{"compound": "InGaZnO₄ in the amorphous phase", "system": "O atom (bonded to 2 Ga and 1 Zn; 3.00 Å from the defect) at an O vacancy (charge +2; the missing O was bonded to 1 Ga and 2 Zn; nearest metals Zn at 1.9 Å, Ga at 2.1 Å, Zn at 2.6 Å, Zn at 2.8 Å and Zn at 3.3 Å)", "method": "r2SCAN meta-GGA", "remark": "such values missed their lab check; a learned potential made the glass", "electric quadrupole coupling constant C_Q of the O-17 nucleus [MHz]": 5.24, "electric-field-gradient (EFG) asymmetry η": 0.59}